Calculated properties

hybrid DFT (HSE06) run on Cd2Be5Te7 (R3m, #160) finished: calculated bandgap = 2.07 eV
TM run on Ni3In2Ge (P6/mmm), -1.6% biaxial strain in the (11-20) plane finished: calculated bandgap = 0.00 eV
hybrid DFT (HSE06) run on Sc2InAl3N6 (P-3m1, #164) finished: calculated bandgap = 2.37 eV
hybrid DFT (HSE06) run on Ba2N2I (C2/c), on the lattice of Ba2N2Br finished: calculated bandgap = 0.00 eV
optB88-vdW run on Ga2Al2PAs3 (Fmm2) finished: calculated bandgap = 1.19 eV
hybrid DFT (HSE06) run on CoCu2Ni (C2/m, #12) finished: calculated bandgap = 0.00 eV
DD-PBE0 run on brownmillerite Sr2In2O5 (Ima2), -1.2% biaxial strain in the (100) plane finished: calculated bandgap = 3.06 eV
DFT (LDA) run on Ag2HgGeS2TeSe (P1, #1) finished: calculated bandgap = 0.00 eV